Calculated properties

crystal, system, theory, remark, result
CdF2(111) surface, "ligand transfer F* + SiHCl(CH3)2 → Cl* + SiHF(CH3)2, which hands Cl to a top Cd atom (originally bonded to 7 F), 1.50 nm² cell", RPBE//r2SCAN+rVV10, r2SCAN+rVV10 missed its lab check on barriers, "activation barrier relative to the adsorbed state 0.60 eV; E_TS − E_separated reactants 0.93 eV; E_a,rev (from the adsorbed products) 1.50 eV"
amorphous SiO2 (4.1 F nm⁻²), "ligand transfer F* + HBr → Br* + HF, which hands Br to a top Si atom (originally bonded to 3 O and 1 F), 1.45 nm² cell", ωB97M-V//r2SCAN+rVV10 with a CCSD(T) cluster correction, "r2SCAN+rVV10 missed its lab check on barriers; one patch of a glass that a learned potential made; the surface is metastable, as it has a lower form", "activation barrier relative to the adsorbed state 2.22 eV; E_TS − E_separated reactants 1.88 eV; E_a,rev (from the adsorbed products) 1.36 eV; effective activation energy E_a,eff (largest uphill climb from any state to a later one, desorption included) 2.22 eV"
bare GaAs(111)B surface in its (2×2) phase, "reaction Zn(CH3)2(g) → ZnCH3* + CH3* (dissociative adsorption) at two atoms of one trimer (bare As and bare As), 1.66 nm² cell", rev-vdW-DF2//r2SCAN+rVV10, r2SCAN+rVV10 missed its lab check on barriers, activation barrier relative to the adsorbed state 0.92 eV; E_TS − E(separated reactants) 0.67 eV; reverse barrier 1.30 eV; overall energy barrier (largest rise from any state to a later one) 0.92 eV
otherwise H-covered Ge(001)-2×1, "reaction F* + H* → HF(g) (recombinative desorption) at the two atoms of one dimer (Ge-F and Sn-H), 2.56 nm² cell", RPBE//r2SCAN+rVV10, r2SCAN+rVV10 missed its lab check on barriers, activation energy barrier (E_a) 1.53 eV; activation energy of the reverse reaction starting from the adsorbed products 0.74 eV
clean m-HfO2(001), "etch step Cl2(g) → Cl (on 1 Hf and 1 O) + Cl (on 2 Hf), with the surface's Hf-O formed, and Hf-O parted (Cl2 breaking its Cl-Cl bond), 1.06 nm² cell", r2SCAN+rVV10, "not checked against measurements; a barrierless path may exist; a higher saddle may lie on the way; the saddle covers only a later part of the step; the saddle may be that of another motion; the surface is metastable, as it has a lower form", reaction barrier with respect to the path's starting point 0.10 eV; E_TS − E_separated reactants -1.52 eV; overall barrier (largest rise from any state to a later one) 0.10 eV
clean (10-10) facet of wurtzite-phase ZnO, "reaction Ta(NMe2)5 → Ta(NMe2)4* + NMe2* (dissociative adsorption), 1.34 nm² cell", r2SCAN+rVV10, this method missed its lab check on barriers; a lower path may exist; crowded by its periodic images, activation barrier relative to the adsorbed state 0.61 eV; E_TS − E(separated reactants) -1.89 eV; reverse barrier 1.10 eV; overall energy barrier (largest rise from any state to a later one) 0.61 eV
"2×1-reconstructed Si(001) with rebonded SB steps, otherwise H-terminated", "reaction Br* + H* → HBr(g) (recombinative desorption) at the two atoms of the upper terrace's last dimer (Si-Br and Ge-H), 4.73 nm² cell", HSE06-D3(BJ)//r2SCAN+rVV10, r2SCAN+rVV10 missed its lab check on barriers; a lower path may exist; no saddle was found, activation energy barrier (E_a) 2.72 eV
OH-terminated anatase TiO2(001) with 4.7 terminal OH groups per nm², "reaction O-H* + O-Ti(OEt)3* → (O)2Ti(OEt)2* + EtOH (later ligand exchange; following O-H* + Ti(OEt)4 → O-Ti(OEt)3* + EtOH; the grafted Ti is bonded to one O and one OH of the surface), 1.28 nm² cell", ωB97M-V//r2SCAN+rVV10, r2SCAN+rVV10 missed its lab check on barriers; a higher saddle may lie on the way; a lower path may exist, "activation energy barrier (E_a) 0.95 eV; activation energy of the reverse reaction starting from the adsorbed products 0.58 eV; maximum uphill energy along the full pathway through desorption, from any state to any later one 1.00 eV"
clean m-ZrO2(001), "etch step *OH + *OH → *O + H2O(g) (H2O forming from OH and a neighbouring OH; once the site has reacted with 2 HBr), 1.07 nm² cell", rev-vdW-DF2//r2SCAN+rVV10, "not checked against measurements; a higher saddle may lie on the way; the initial surface may have a lower form; the saddle covers only a later part of the step; the surface is metastable, as it has a lower form", "reaction barrier with respect to the path's starting point 0.19 eV; effective activation energy E_a,eff (largest uphill climb from any state to a later one, desorption included) 1.30 eV"
amorphous Si3N4 with 4.3 NH2 and 4.3 NH per nm², "etch step (*N)2SiF2 + HF(g) → (*N)SiF3 + *NH (HF breaking the Si-N back bond; once the site has reacted with 1 HF), at the Si that starts bonded to F at 1.59, F at 1.61, N at 1.73 and N at 1.75 Å, whose 1.73 Å bond breaks, 1.16 nm² cell", RPBE//r2SCAN+rVV10, "r2SCAN+rVV10 missed its lab check on barriers; a proton is already shared or passed in the adsorbed state; its edge-sharing tetrahedra may be unusually reactive; one patch of a glass that a learned potential made; one site of one small amorphous model; the surface is metastable, as it has a lower form", activation barrier relative to the adsorbed reactants 1.51 eV
hydroxylated α-Al2O3(0001) surface (15.3 bridging OH nm⁻²), "reaction O-H* + V(NMe2)4 → O-V(NMe2)3* + HNMe2 (first ligand exchange), 1.37 nm² cell", RPBE//r2SCAN+rVV10, r2SCAN+rVV10 missed its lab check on barriers, "activation barrier relative to the adsorbed state 2.27 eV; E_TS − E(separated reactants) 2.77 eV; activation energy of the reverse reaction starting from the adsorbed products 1.80 eV; maximum uphill energy along the full pathway through desorption, from any state to any later one 2.77 eV"
Ge(111) terminated with one F per outermost Ge atom, "etch step (*Ge)3GeF + HCl(g) → (*Ge)2GeClF + *GeH (HCl breaking the Ge-Ge back bond), 1.25 nm² cell", rev-vdW-DF2//r2SCAN+rVV10, r2SCAN+rVV10 missed its lab check on barriers, activation barrier relative to the adsorbed state 1.44 eV; E_TS − E_separated reactants 1.32 eV; reverse barrier 0.98 eV; overall barrier (largest rise from any state to a later one) 1.44 eV
non-crystalline Y2O3, "reaction Y-O + NH3 → Y-NH2 + H-O of one molecule with one Y-O bond, at one 2.44 Å bond picked as typical, with the attacked Y bonded to 6 O, and the leaving O to 4 Y at angles of 100°, 106° and 142° to the bond", r2SCAN+rVV10, "barely checked against measurements; a learned potential made the glass; other bonds change too; probably about 0.2 eV too low, to judge by coupled cluster on molecules; the search is unsure in glasses with a metal; includes the molecule's move from another atom, where it may react more easily; the attacked bond doesn't fully break", E_act with respect to the molecule's most favorable state next to the bond 1.50 eV
Si(100)-2×1 with the dangling bond of every dimer atom saturated by one Cl, "etch step (*Si)2(*SiCl)Si• + Cl2(g) → (*Si)2(*SiCl)SiCl + Cl(g) (the dangling bond taking Cl from Cl2), 1.18 nm² cell", RPBE//r2SCAN+rVV10, r2SCAN+rVV10 missed its lab check on barriers; a higher saddle may lie on the way; semilocal DFT tends to lower or remove radicals' barriers, activation barrier relative to the adsorbed reactants 0.30 eV
"TiN(111), with a full layer of NH in the places of the next N", "reaction N-H* + TiBr4 → N-TiBr3* + HBr (first ligand exchange), 0.93 nm² cell", r2SCAN+rVV10, this method missed its lab check on barriers; a higher saddle may lie on the way; a lower path may exist, "activation barrier relative to the adsorbed state 0.85 eV; E_TS − E(separated reactants) -0.39 eV; E_b,rev from an intermediate state 0.76 eV"
otherwise uncovered AlN(10-10), "reaction OH* → O* + H* (decomposition of an adsorbed fragment; the group's H moves to a surface N atom that is three or more bonds from its site, and its O atom bonds to a surface Al atom that is two bonds from its site) at two bonded surface atoms (Al-OH and N-H), 1.23 nm² cell", RPBE//r2SCAN+rVV10, r2SCAN+rVV10 missed its lab check on barriers, reaction barrier 1.29 eV; reverse barrier 1.14 eV